First-principles data

SiC [F-43m], Cu on Si's site at the C core of the 90° Shockley partial, Burgers vector 1/6⟨112⟩, line along ⟨110⟩, glide plane (111), core structure: glide set, with the double-period reconstruction, one defect per 12.3 Å of line by HSE06 on r²SCAN geometries (remark: not checked against measurements) → ε(-1/-2) − E_VBM in the bulk 1.93 eV
initially clean MgO(100) in which O is replaced by 2 Cl, 5.7 per square nanometre, recoil ejection of MgCl from the surface, kick along the outward normal to the group MgCl as a whole with ligands that it shared with its neighbours, which has 5 Mg-Cl and 1 Cl-Mg bonds to the surface and whose Mg lies 1.42 Å below the highest atom, 1.41 nm² cell at 0 K, one trajectory after a recoil of 7.92 eV, the departing fragment being the kicked atoms with any ligands that hung on them, less any that have broken away by r²SCAN molecular dynamics → Δz(t = 88.63 fs) of the outgoing fragment 3.53 angstrom, Δz(t = 113.99 fs) of the outgoing fragment 4.05 angstrom, Δz(t = 140.81 fs) of the outgoing fragment 4.51 angstrom, Δz(t = 170.06 fs) of the outgoing fragment 5.01 angstrom, Δz(t = 208.69 fs) of the outgoing fragment 5.54 angstrom, Δz(t = 258.55 fs) of the outgoing fragment 6.03 angstrom
surface-fluorinated (-111)-oriented monoclinic HfO2 (fluorine areal density 18.3 nm⁻²), Si atom (bonded to 4 F) of intact adsorbed SiF4, coverage 0.76 × 10¹⁴ cm⁻² by HSE06 ΔSCF on r²SCAN+rVV10 geometries (remark: not checked against measurements; the surface is metastable, as it has a lower form) → EB(Si 2p3/2) − EB(Si 2p3/2 of Si bonded to 4 F in gas-phase SiF4) -0.25 eV
regular Si-Si bond with 2 added Cl atoms near the nitrided SiO2/Si(001) interface, distance from interface 1 into the Si: 1.2 Å by TASK (remark: one site in one model; one charge is only metastable; includes a wider rearrangement of the stack; the defect moves or rebonds away from this site; the same calculation in HSE06 missed its lab check) → trap energy ET − EV for the +2/0 transition, referenced to the Si valence band -0.32 eV
H3O⁺-mediated Si–N hydrolysis in the SiN_x cluster model Si(NHSiH3)2(NH2)-NHSiH3 in aqueous acid, 3 additional explicit H₂O, etchant at 1 mol L⁻¹, associative reaction path by ωB97M-V/SMD//B3LYP-D4 (remark: this method missed its lab check; ωB97M-V's Si-N barriers are far below those from measured etch rates) → in vacuo electronic energy contribution to the free energy of activation at 25 °C 59.4 kJ/mol, continuum solvation component of the Gibbs free energy barrier at 25 °C -50.0 kJ/mol, ZPE part of the Gibbs barrier (25 °C) 10.6 kJ/mol, ΔH_therm contribution to ΔG‡(25 °C) -8.5 kJ/mol, -TΔS term in the Gibbs free energy barrier at 25 °C 21.2 kJ/mol
wz-GaN:Ca,Si with 16.7% Ca and 16.7% Si as percentages of all cation sites, (0001) film, -2% biaxial strain, one Ga32Ca8Si8N48 SQS, lowest-barrier unconstrained switching path found, 48 f.u. by PBEsol (remark: not checked against measurements) → polarization reversal barrier 80.9 meV per formula unit
tetragonal (P42/nmc) ZrO2 with Sr on 6.25% of the cation sites and Nb on 12.5% of the cation sites, stress-free, one quasi-random Zr26Nb4Sr2O64 cell by r²SCAN+rVV10 (remark: the tetragonal cell is distorted, and is tetragonal only on average) → effective coordination number of niobium 5.2, average first-shell bond length of Nb 1.964 angstrom, effective coordination number of zirconium 6.2, average first-shell bond length of Zr 2.136 angstrom, effective coordination number of strontium 7.8, average first-shell bond length of Sr 2.442 angstrom
bare TiN(100), P atom (in Cl2P; bonded to 2 Cl, and to Ti of the surface) of reacted PCl3 (split into Cl2P (on Ti) and Cl (on Ti)), coverage 0.86 per nm² by PBEsol ΔSCF on r²SCAN+rVV10 geometries (remark: not checked against measurements; other products may be lower) → shift in P 2p3/2 core ionisation energy (binding energy plus adsorbate-free surface work function) relative to phosphorus attached to 3 Cl in PCl3 gas -6.56 eV
monoclinic O2Zr, Ti at the Zr position paired with Ga at the Zr position, charge 0, spin 1/2, about C1 symmetry, nucleus: Ga with 4 O at 1.90 to 1.99 Å, part of the defect, 2.61 Å from the atom with the most spin by DD-PBE0 on HSE06 geometries (remark: a lower, rearranged state exists; the isotropic part lacks core polarization) → ⁶⁹Ga isotropic hyperfine coupling -39.0 MHz, ⁶⁹Ga anisotropic hyperfine parameter b (A∥ = a + 2b) 0.52 MHz
aqueous conversion of [La(C2O4)2(H2O)4]⁻ (dodecahedral, singlet, ligand bound by 4 carboxyl O) to [La(C2O4)2(H2O)5]⁻ (square antiprismatic, singlet, ligand bound by 3 carboxyl O), balanced by liquid water; ligand, in any protonation state: oxalate by ωB97M-V/SMD//B3LYP-D4 with no outer waters (remark: not checked against measurements) → standard Gibbs energy difference (products − reactants) at 25 °C 18.3 kJ/mol
Ge at the Σ19 (116)[1-10] symmetric tilt grain boundary in bcc Mo, one solute atom per 0.61 nm² by PBEsol (remark: the same calculation in r2SCAN missed its lab check) → segregation energy at the preferred site with respect to the substitutional position in bulk Mo (negative = exothermic) -1.32 eV
5-atom Zn cluster on a free-standing MoS2 monolayer with 1/16 of the top-layer S atoms removed, most stable configuration found, no reaction with the surface by r²SCAN+rVV10 (remark: this method missed its lab check; each separated part has a vacancy of its own) → per-atom dissociation energy of the supported cluster into isolated adatoms -0.13 eV, energy to remove one atom from the cluster as an isolated adatom -0.06 eV, E_frag (3 + 2 atoms, fragments adsorbed) -0.37 eV
β-Ga2O3 [C2/m], Ti on Ga's site next to interstitial H, charge +1, spin 1/2, on the Ga site with 6 O at a mean 2.00 Å, about C1 symmetry, nucleus: Ga with 4 O at 1.83 to 1.86 Å, 3.33 Å from the atom with the most spin by HSE06 (remark: the sign means little, as η is near 1) → ⁶⁹Ga nuclear quadrupole coupling eQV_zz/h -14.7 MHz, asymmetry of the EFG tensor 0.98
bare Ru(0001), band of the bend of CH bonded to two C and Ru (mixed with the C-C stretch of CH bonded to two C and Ru; the highest in wavenumber of 6 such; 2 modes per cell) at the reacting site before the step C5H5* + H* → CpH (earlier: CpH dissociates at a bond to H), 1.0 nm² cell by r²SCAN+rVV10 (remark: such values missed their lab check in r2SCAN+rVV10) → harmonic band position averaged over modes with intensities as weights 1375 cm-1, harmonic vibrational frequency upon H-to-D isotopic substitution 1260 cm-1
hydroxylated α-cristobalite SiO2(101) (single silanols, 4.9 OH/nm²), band of the rock of CH3 bonded to Si (mixed with the antisymmetric Si-C stretch of CH3 bonded to Si; the 3rd highest in wavenumber of 3 such; one mode per cell) at the reacting site after the step O-H* + SiMe3(OMe) → O-SiMe2(OMe)* + CH4, lateral cell size 1.6 nm² by rev-vdW-DF2 (remark: such values missed their lab check in r2SCAN+rVV10; the product may have lower forms; less sure, as it couples to atoms that were held) → harm. freq. 678 cm-1
bare β-Si3N4(0001), reaction ZrCl4 → ZrCl3* + Cl* (dissociative adsorption), 1.50 nm² cell by r²SCAN+rVV10 (remark: other bonds change too) → μz(TS) − μz(initial surface) per cell with z pointing out of the surface -0.15 e Å
bilayer of α-In2Se3-type In2S3 (fourfold side down) on α-In2Se3-type In2S3 (fourfold side up) sliding from AcBbA BaAcB to AcBbA CbBaC stacking, stacking notation starts at the bottom, capitals mark anions by optB86b-vdW (remark: not checked against measurements; a layer's own planes slip at some shifts, so it may keep its form only by symmetry) → peak interlayer shear stress (out of AcBbA CbBaC stacking) 372 MPa
interstitially incorporated V in amorphous Ta2N, initially placed in the largest voids and relaxed, averaged over sites by r²SCAN (remark: not checked against measurements; a learned potential made the glass; the glass settled further at some sites) → solution energy with bulk vanadium as the reference state -0.36 eV
reaction [Cu(C5H7O2)(H2O)] + C5H7O2⁻ ⇌ [Cu(C5H7O2)2]⁻ + H2O in aqueous solution, ligand, in any protonation state: acetylacetonate by ωB97M-V/SMD//B3LYP-D4 with 12 explicit outer waters (remark: this method missed its lab check; the method's mean absolute error on like measurements is 2.5 log units) → log10 of the stability constant at 25 °C 4.0, ΔG° of reaction at 25 °C -23.0 kJ/mol
Al(CH3)Cl2 on Al/Ru-terminated RuAl(110) by optB88-vdW//rev-vdW-DF2 (remark: the same calculation in rev-vdW-DF2 missed its lab check) → ΔE_ads (negative for stable adsorption) -2.11 eV, ΔEf [Al(s), CH4(g), HCl(g), H2(g) reference] -3.89 eV
GaN, F at an interstitial site paired with Mn at the Ga position, q = -1, S = 2, approx. Cs point group by DD-PBE0 on HSE06 geometries → integrated spin density summed over all F sites 0.01 electrons, integrated spin density summed over all Ga sites 0.09 electrons, integrated spin density summed over all Mn sites 3.73 electrons, integrated spin density summed over all N sites 0.17 electrons
gaseous N2H4, name: hydrazine by binary-encounter-Bethe (BEB) theory on G0W0 levels//ωB97X-D3(BJ) (remark: not checked against measurements) → electron-impact total ionization cross section (TICS) at 12 eV 0.330 Å², electron-impact total ionization cross section (TICS) at 15 eV 0.906 Å², electron-impact total ionization cross section (TICS) at 20 eV 1.96 Å², electron-impact total ionization cross section (TICS) at 30 eV 3.68 Å², electron-impact total ionization cross section (TICS) at 50 eV 5.26 Å², electron-impact total ionization cross section (TICS) at 70 eV 5.67 Å²
gas-phase dissociation Cu(acac)(py) → Cu(acac) + pyridine, acac: acetylacetonato, py: pyridine by ωB97M-V//ωB97X-D3(BJ) (remark: not checked against measurements) → bond dissociation energy at 0 K 1.30 eV
a-Si2N2O (1.7 NH2 nm⁻², 3.4 OH nm⁻², 3.4 NH nm⁻²), etch step (*NH)(*O)SiF2 + HCl(g) → (*NH)SiClF2 + *OH (HCl breaking the Si-O back bond; once the site has reacted with 1 HF), Si with initial-state bonds to F at 1.58 and 1.60 Å, to O at 1.62 Å and to N at 1.68 Å, 1.62 Å bond cleaving, in a 1.18 nm² cell by r²SCAN+rVV10 (remark: a proton is already shared or passed in the adsorbed state; one patch of a glass that a learned potential made; one site of one small amorphous model; the surface is metastable, as it has a lower form) → ZPE correction to the reactant adsorption energy 0.13 eV